Computed values

Crystal  System  Theory  Remark  Reaction energy to the separated products [eV]  ΔE to the adsorbed products (before desorption) [eV]  Gaseous product desorption energy [eV]
amorphous SiO2 with 4.1 OH per nm²  reaction O-H* + (O)2Ta(NMe2)3* → (O)3Ta(NMe2)2* + HNMe2 (later ligand exchange; following O-H* + Ta(NMe2)5 → O-Ta(NMe2)4* + HNMe2 and then O-H* + O-Ta(NMe2)4* → (O)2Ta(NMe2)3* + HNMe2; the grafted Ta is bonded to two O of the surface), 1.45 nm² cell  HSE06-D3(BJ)//r²SCAN+rVV10 with a ωB97M-V cluster correction  not checked against measurements; one patch of a glass that a learned potential made  0.54  -0.24  0.78